Computed values

one excess Ga atom in amorphous Si-rich silicon nitride (SiN) hydrogenated to 13 at.% H, defect charge +1, ensemble average over cells by r2SCAN+rVV10 on r2SCAN geometries (remark: not checked against measurements; the glass is a bond-switching model) → migration energy barrier to a distance of 10 Å, referenced to the lowest site 1.87 eV
interstitial Ca in amorphous SiOCN containing 11% H, defect charge 0, ensemble average over cells by DD-PBE0 on r2SCAN geometries (remark: not checked against measurements; the glass is a bond-switching model) → migration energy barrier to a distance of 10 Å, referenced to the lowest site 2.16 eV
interstitially incorporated Co in amorphous HfSiO₄, defect charge 0, ensemble average over cells by HSE06 on r2SCAN geometries (remark: not checked against measurements; a learned potential made the glass; charge or spin leaves the guest in some cells; an electronic state is unsure) → migration energy barrier to a distance of 10 Å, referenced to the lowest site 1.17 eV
interstitially incorporated Ti in amorphous HfSiO₄, defect charge 0, ensemble average over cells by DD-PBE0 on r2SCAN geometries (remark: not checked against measurements; a learned potential made the glass; charge or spin leaves the guest in some cells) → migration energy barrier to a distance of 10 Å, referenced to the lowest site 2.27 eV
an extra Rh atom in amorphous SiO2 of ordinary density, built by bond switching, charge +1, mean over cells by r2SCAN+rVV10 on r2SCAN geometries (remark: not checked against measurements; the glass is a bond-switching model) → migration energy barrier to a distance of 10 Å, referenced to the lowest site 0.74 eV
Mn dissolved interstitially in amorphous silicon nitride SiN:H with 20% H, defect charge 0, ensemble average over cells by DD-PBE0 on r2SCAN geometries (remark: not checked against measurements; the glass is a bond-switching model; a lower path may be missing; the guest binds to a flaw of the glass in some cells) → migration energy barrier to a distance of 10 Å, referenced to the lowest site 2.62 eV
interstitially incorporated Rh in amorphous Si₂N₂O, defect charge 0, ensemble average over cells by DD-PBE0 on r2SCAN geometries (remark: not checked against measurements; a learned potential made the glass; the guest binds to a flaw of the glass in some cells; a lower path may be missing) → migration energy barrier to a distance of 10 Å, referenced to the lowest site 2.37 eV
extra Y atom in OSG (SiCOH) in which one quarter of the bridges are CH₂, defect charge +1, ensemble average over cells by r²SCAN (remark: not checked against measurements; the glass is a bond-switching model; a lower path may be missing) → migration energy barrier to a distance of 10 Å, referenced to the lowest site 3.26 eV
interstitially incorporated Mo in amorphous La₂Si₂O₇, defect charge 0, ensemble average over cells by DD-PBE0 on r2SCAN geometries (remark: not checked against measurements; a learned potential made the glass) → migration energy barrier to a distance of 10 Å, referenced to the lowest site 2.84 eV
interstitially incorporated K in amorphous SnO₂, defect charge +1, ensemble average over cells by r2SCAN+rVV10 on r2SCAN geometries (remark: not checked against measurements; a learned potential made the glass) → migration energy barrier to a distance of 10 Å, referenced to the lowest site 3.89 eV
interstitially incorporated W in amorphous Al₃O₃N, defect charge +3, ensemble average over cells by PBEsol on r2SCAN geometries (remark: not checked against measurements; a learned potential made the glass; an electronic state is unsure) → migration energy barrier to a distance of 10 Å, referenced to the lowest site 5.08 eV
interstitially incorporated Ir in amorphous Nb₂O₅, defect charge +3, ensemble average over cells by PBEsol on r2SCAN geometries (remark: not checked against measurements; a learned potential made the glass; a lower path may be missing; a saddle is unconfirmed; the glass settles at the lowest site, which raises the barrier) → migration energy barrier to a distance of 10 Å, referenced to the lowest site 2.88 eV
interstitially incorporated Ni in amorphous ZrO₂, defect charge +2, ensemble average over cells by HSE06 on r2SCAN geometries (remark: not checked against measurements; a learned potential made the glass; a lower path may be missing) → migration energy barrier to a distance of 10 Å, referenced to the lowest site 3.09 eV
interstitially incorporated Ca in amorphous TiO₂, defect charge +2, ensemble average over cells by r²SCAN (remark: not checked against measurements; a learned potential made the glass; a lower path may be missing) → migration energy barrier to a distance of 10 Å, referenced to the lowest site 2.88 eV